First-principles data

We ran r2SCAN+rVV10 on a free-standing ZrO2 slab (parent phase: tetragonal P42/nmc, orientation: (101), cation layers: 3) (Miller indices refer to a 3.6 × 3.6 × 5.2 Å cell, 4 O per 45 Å² cell on each surface replaced by 2 F each) (remark: not checked against measurements; it may have no barrier to the lower form; only metastable) and found that its mean cation–fluorine bond length for 1-fold coordinated surface fluorine is 1.88 angstrom, its average Bader charge of surface F bonded to 1 cation is -0.64 e, its mean bond length of surface fluorine with 3 cation neighbours is 2.20 angstrom, its avg. Bader charge of surface F (CN = 3) is -0.77 e, its mean bond length of surface oxygen with 3 cation neighbours is 2.16 angstrom and its avg. Bader charge of surface O (CN = 3) is -1.33 e.